Formula	Case	Theory	Transition-state interatomic distance of the Si–Si bond made in the reaction [angstrom]	Transition-state interatomic distance of the Cl–H bond made in the reaction [angstrom]	d(Si–Cl) at the TS (bond cleaved) [angstrom]	d(Si–H) at the TS (bond cleaved) [angstrom]	Lower bound on the magnitude of the imaginary frequency at the transition state [cm⁻¹]
Si(110):H	reaction SiCl4(g) + H* → SiCl3* + HCl(g) (exchange with a surface group; the two bonds swap partners) at a surface Si atom, surface supercell of 1.25 nm²	r²SCAN+rVV10	2.72	1.76	2.67	1.81	696